DFT results

The band of the bend of OH bonded to Si (mixed with the Si-O stretch of OH bonded to Si; the higher in wavenumber of 2 such; one mode per cell) at the reacting site after the step O-SiMe3* + ZrCl4 → O-ZrCl3* + SiMe3Cl (earlier: SiMe3(NMe2) binds at O-H and loses NMe2 as HNMe2) on α-cristobalite SiO₂(101) with a single-silanol density of 4.9 nm⁻² (1.6 nm² cell) was studied in r²SCAN+rVV10 (remark: not checked against measurements; the product may have lower forms), where its IR band intensity per simulation cell (electric field along the surface normal) equals 45 km/mol.
The band of the twist of SiH2 bonded to Cl and Si (one mode per cell) at the reacting site after the step SiH3Cl(g) → SiH2Cl* + H* (at the two atoms of one dimer (bare Si and bare Si)) on clean Si(001)-2×1 (2.4 nm² cell) was studied in r²SCAN+rVV10 (remark: not checked against measurements; the product may have lower forms), where its IR band intensity per simulation cell (electric field along the surface normal) equals 0.8 km/mol.
Within PBEsol, the band of the rock of NH2 bonded to Si (the lower in wavenumber of 2 such; one mode per cell) at the reacting site after the step N-H* + Hf(NMe2)4 → N-Hf(NMe2)3* + HNMe2 on β-Si₃N₄(101̄0) covered with NH₂ (4.5 nm⁻²) and NH (4.5 nm⁻²) (1.3 nm² cell) (remark: not checked against measurements; the product may have lower forms; rough, from few k-points) is found to have an IR intensity per cell summed over both in-plane directions of 200 km/mol.